DFT results

Calculations on a neutral germanium monovacancy in monoclinic AgGeTaO5 (space group C2/c) (32-atom supercell, referenced to the pure elements) with DFT (r2SCAN) yield an energy of formation of 8.32 eV. With MS0, we obtain for a neutral aluminum monovacancy (next to 2 As and 2 P) in monoclinic ordered Ga0.5Al0.5P0.25As0.75 (space group Cm) (32-atom supercell, referenced to the pure elements) (remark: doubtful: it includes the strain energy of another functional's geometry) an energy of formation of 5.10 eV. With MACE-MPA-0 (machine-learned potential), we obtain for neutral antisite iron on the cobalt sublattice in tetragonal Hf2FeIr2CoGa2 (space group P-4m2) (32-atom supercell, referenced to the pure elements) an energy of formation of 0.36 eV. Calculations on a neutral platinum monovacancy (site 1 of 3) in monoclinic Pt5PdGe2Si (space group Cm) (27-atom supercell, referenced to the pure elements) with DFT-PBEsol yield an energy of formation of 0.44 eV.